compound  space group  system  theory  result
Cd2SiO4  Fddd  interstitial H  the study of a defect (r²SCAN, against HSE06's band edges)  defect's formation energy in mid-gap, under the growth that favours it -0.05 eV
Lu₂O₂Se  P6₃/mmc  N on the O site  the study of a defect (r²SCAN+rVV10, against HSE06's band edges)  defect's formation energy in mid-gap, under the growth that favours it 0.24 eV
ZrOSe  P213  N on O's site  the study of a defect (r²SCAN+rVV10, against HSE06's band edges)  defect's formation energy in mid-gap, under the growth that favours it 0.49 eV
Zr₃GeO₇  C2/c  N on the O site  the study of a defect (r²SCAN+rVV10, against HSE06's band edges, with one trapped carrier's self-interaction removed)  defect's formation energy in mid-gap, under the growth that favours it 1.35 eV
GaI  Cmcm  H interstitial defect  the study of a defect (r²SCAN, against HSE06's band edges)  defect's formation energy in mid-gap, under the growth that favours it 1.07 eV
CuZnBeAlTe4  I-4  interstitial H  the study of a defect (r²SCAN, against HSE06's band edges)  defect's formation energy in mid-gap, under the growth that favours it 1.44 eV
AgCuSiS₃  Cc  P on the S site  the study of a defect (r²SCAN, against HSE06's band edges, with one trapped carrier's self-interaction removed)  defect's formation energy in mid-gap, under the growth that favours it 0.20 eV
K₄Cu₂Te₂S  C2/c  Ni on the Cu site  the study of a defect (r²SCAN, against HSE06's band edges)  defect's formation energy in mid-gap, under the growth that favours it 0.84 eV
BiTaO₄  P2/c  Zr on the Ta site  the study of a defect (r²SCAN, against HSE06's band edges)  defect's formation energy in mid-gap, under the growth that favours it -0.41 eV
Bi₂Ge₂O₇  I4̄2d  Ga on the Ge site  the study of a defect (r²SCAN, against HSE06's band edges)  defect's formation energy in mid-gap, under the growth that favours it -0.13 eV
CsDyZnSe₃  Cmcm  Ca on the Dy site  the study of a defect (r²SCAN+rVV10, against HSE06's band edges, with one trapped carrier's self-interaction removed)  defect's formation energy in mid-gap, under the growth that favours it -0.32 eV
MgCdBe₂S₄  I4̄  P on the S site  the study of a defect (r²SCAN, against HSE06's band edges)  defect's formation energy in mid-gap, under the growth that favours it 1.27 eV
Mg₃P₂  Ia3̄  Li on the Mg site  the study of a defect (r²SCAN, against HSE06's band edges, with one trapped carrier's self-interaction removed)  defect's formation energy in mid-gap, under the growth that favours it 0.78 eV
La₃Al₂Se₇  P3  vacant Se site  the study of a defect (r²SCAN+rVV10, against HSE06's band edges)  defect's formation energy in mid-gap, under the growth that favours it 1.26 eV
33R-SiC  -  vacant C site  the study of a defect (r²SCAN, against HSE06's band edges)  defect's formation energy in mid-gap, under the growth that favours it 4.18 eV
YAl₃O₆  C2/c  Cl interstitial defect  the study of a defect (r²SCAN, against HSE06's band edges, with one trapped carrier's self-interaction removed)  defect's formation energy in mid-gap, under the growth that favours it 4.54 eV; mid-gap cost of interstitial Cl from its element 3.34 eV
ordered Mg₀.₂₅Cd₀.₇₅Te  I4̄2m  H interstitial defect  the study of a defect (r²SCAN+rVV10, against HSE06's band edges)  defect's formation energy in mid-gap, under the growth that favours it 1.94 eV
HgZn3S4  I-42m  P on S's site  the study of a defect (r²SCAN+rVV10, against HSE06's band edges, with one trapped carrier's self-interaction removed)  defect's formation energy in mid-gap, under the growth that favours it 1.44 eV
Sr₃AsBr₃  Pm3̄m  Se on the Br site  the study of a defect (r²SCAN, against HSE06's band edges, with one trapped carrier's self-interaction removed)  defect's formation energy in mid-gap, under the growth that favours it 0.53 eV
CaLa₂Al₂TiO₉  P3c1  Ag interstitial defect  the study of a defect (r²SCAN, against HSE06's band edges)  defect's formation energy in mid-gap, under the growth that favours it 5.97 eV; mid-gap cost of interstitial Ag from its element 5.97 eV
CaSmAlTiO₆  Pc  Cu interstitial defect  the study of a defect (r²SCAN, against HSE06's band edges)  defect's formation energy in mid-gap, under the growth that favours it 4.03 eV; mid-gap cost of interstitial Cu from its element 4.03 eV
Li4Ba6Sr6Ag2Sc6Hf3O24Te6  F222  N on O's site  the study of a defect (r²SCAN, against HSE06's band edges, with one trapped carrier's self-interaction removed)  defect's formation energy in mid-gap, under the growth that favours it 2.65 eV
tetragonal SrTiO₃  I4/mcm  Rb on the Sr site  the study of a defect (r²SCAN, against HSE06's band edges, with one trapped carrier's self-interaction removed)  defect's formation energy in mid-gap, under the growth that favours it 0.81 eV
B₃AsP₂  Imm2  H interstitial defect  the study of a defect (r²SCAN, against HSE06's band edges, with one trapped carrier's self-interaction removed)  defect's formation energy in mid-gap, under the growth that favours it 3.13 eV
Ba₃In₃Ge₂TaO₁₄  P3  H interstitial defect  the study of a defect (r²SCAN, against HSE06's band edges)  defect's formation energy in mid-gap, under the growth that favours it -0.01 eV
beta-InSe  -  H interstitial defect  the study of a defect (r²SCAN+rVV10, against HSE06's band edges)  defect's formation energy in mid-gap, under the growth that favours it 1.78 eV
RbCuGaAlS₄  C2/c  P on the S site  the study of a defect (r²SCAN, against HSE06's band edges)  defect's formation energy in mid-gap, under the growth that favours it 0.65 eV; peak energy of the acceptor's emission 1.24 eV
CaHfO3  R3c  interstitial Cl  the study of a defect (r²SCAN, against HSE06's band edges)  defect's formation energy in mid-gap, under the growth that favours it 3.56 eV; mid-gap cost of interstitial Cl from its element 2.29 eV
defect chalcopyrite CdAl₂S₄  I4̄  Be on the Al site  the study of a defect (r²SCAN+rVV10, against HSE06's band edges)  defect's formation energy in mid-gap, under the growth that favours it 0.61 eV
omeiite (OsAs₂)  -  H interstitial defect  the study of a defect (r²SCAN+rVV10, against HSE06's band edges)  defect's formation energy in mid-gap, under the growth that favours it 1.35 eV
MgBe₃Te₄  Pmn2₁  Cu on the Be site  the study of a defect (r²SCAN, against HSE06's band edges, with one trapped carrier's self-interaction removed)  defect's formation energy in mid-gap, under the growth that favours it -0.41 eV
In3Al5O12  Ia-3d  interstitial H  the study of a defect (r²SCAN, against HSE06's band edges)  defect's formation energy in mid-gap, under the growth that favours it 0.20 eV